Calculations on a Sc_{Ga}-V_{N} pair in wurtzite GaN in P63mc (charge +1, atom: Sc with 3 N at 2.04 to 2.06 Å, part of the defect) with HSE06 ΔSCF on r2SCAN geometries (remark: such values missed their lab check, which had only other elements) yield a Sc 2p XPS chemical shift vs. Sc on the Ga site (q = 0) of 0.85 eV.

With rev-vdW-DF2, we obtain for gaseous MnC12H17N3 in the saturated vapor over solid Mn2(C7H12N3)2(C5H5)2 (C7H12N3 has SMILES C1CN=C2[N-]CCCN2C1) (molecular crystal, space group P-1, 1 formula unit per primitive cell) (remark: this method missed its lab check on differences between like compounds; melting and decomposition are ignored; this method overstates metal-organics' vapor pressures, on average over tenfold; the crystal's bond lengths may be wrong, to judge by measurements; a very soft mode may overstate the entropy and pressure; this functional's sublimation energies depend on the pseudopotentials) a mole fraction in the saturated vapor at a total pressure of 1 Torr of 0.50.

Calculations on the gas-phase insertion WF6 + GeH2 → W(GeH2F)F5 with r2SCAN-D4//ωB97X-D3(BJ) (remark: the same calculation in ωB97M-V missed its lab check on transition metals' reaction enthalpies) yield a molar reaction enthalpy ΔrH at T = 298 K of -72.1 kJ/mol.

With optB88-vdW//rev-vdW-DF2, we obtain for HfH(NH2)CpCl adsorbed on Hf/N-terminated HfN(100) (remark: the same calculation in rev-vdW-DF2 missed its lab check) a formation energy with Hf(s), CH4(g), HCl(g), NH3(g) and H2(g) as reference species of -1.26 eV.

With r2SCAN, we obtain for N_{O} in anatase TiO2 in I41/amd (total magnetization (μB): 0 for q = +1, 1 for q = 0, metastable minimum for q = +1) (remark: one charge is never the lowest (negative U); a lower electronic state was found; such barriers missed their lab check, and real ones can be far lower) a ΔEb for electron capture, q = +1 (classical, from potential energy curves along the configuration coordinate) of 0.80 eV and a Marcus electron-capture barrier, q = +1 of 1.33 eV.

Calculations on a Cl atom (bonded to Si of the surface) of reacted PCl3 (split into Cl2P (on Si) and Cl (on Si)) on Si(100)-(2×1) with one OH and one H coadsorbed on each dimer in a non-alternating arrangement along the row (θ = 0.85 nm⁻²) with HSE06 ΔSCF on r2SCAN+rVV10 geometries (remark: its lab check passed, but had no case like this; the surface is metastable, as it has a lower form; other products may be lower) yield a Cl 2p3/2 binding energy (referenced to the vacuum level of the adsorbate-free surface, calibrated to one measured line) of 203.89 eV.

Calculations on ZnEt2 adsorbed on bare monoclinic WO3(001) (not dissociated, surface concentration 0.92E14 cm-2) with r2SCAN+rVV10 (remark: the gap nearly closes, so it's sensitive to the cell and method; at best metastable, as a reacted form is lower in r2SCAN+rVV10) yield a total Bader charge summed over the adsorbate atoms, net of nuclear charge of 0.13 e and a vacuum level shift upon adsorption of -0.42 eV.

Calculations on a W_{Hf}-Y_{Zr} pair in HfZrO4 in Pc (polar orthorhombic phase, Hf and Zr in alternate (001) planes, charge -1, spin 1, about C1 symmetry, nucleus: O with 1 W at 2.10 Å, 2 Zr at 2.15 to 2.30 Å and 1 Hf at 2.22 Å, 2.1 Å from the atom with the most spin) with r2SCAN on HSE06 geometries yield a Voronoi spin population of the atom of 0.060 electrons.

With r2SCAN+rVV10//rev-vdW-DF2, we obtain for the reaction step RuCl4* + Al(N(CH3)2)2* → RuCl3* + Al(N(CH3)2)2Cl* on RuAl(110) with both Al and Ru in the terminating layer (remark: the same calculation in rev-vdW-DF2 missed its lab check; the slab's lower magnetic state isn't used) an activation energy relative to the separately adsorbed reactants of 0.36 eV.

With rev-vdW-DF2, we obtain for AlH3(N(CH3)3) adsorbed on Al-terminated Al3Ti(110) precovered with 17.9 Ti per nm² (1.4 nm² cell) (remark: this method missed its lab check on clean surfaces; the program warned about an electronic state; an adsorbed state may be short-lived; it may split as it lands) a chemisorption or physisorption energy (negative if bound) of -4.32 eV and an adsorption energy penalty vs. the clean surface (positive = weaker binding) of -2.86 eV.

Calculations on an In atom (bonded to 3 Co of the surface) of reacted InCl3 (split into In (on Co) and 3 × Cl (on Co)) on pristine cobalt (0001) substrate (θ = 1.19 nm⁻²) with r2SCAN+rVV10 (remark: other products may be lower) yield a d_min(In_ads–Co_surf) of 2.62 Å, a longest In–Co(surf) bond length of 2.92 Å and a z − z(top heavy atom of the adsorbate-free surface) of 2.4 Å.

With r2SCAN, we obtain for MgZnO2 (Pmc21) with 12.5% of the Mg sites occupied by Sn (2.6×10²¹ cm⁻³) (non-SOC calculation, ordered alloy host at its undoped r2SCAN lattice constants, periodic neutral impurity array) (remark: not checked against measurements; the host is distorted throughout the cell) a ΔE_VBM (doped minus undoped, host cores aligned) of -0.069 eV, a remaining spectral weight at the top of the valence band of 81 % and a Sn contribution to the valence band maximum of 0.1 %.